First-principles data

We ran GW (G0W0 from PBE) on AlGaInP3 (space group No. 156) (-1.5% uniaxial strain along [1-100]) and found that its calculated energy band gap is 1.6 eV.